{"compound": "PdNiGeSi", "space_group": "No. 99", "method": "PET-OMat-S (machine-learned potential)", "volume per atom [Å3/atom]": 13.9}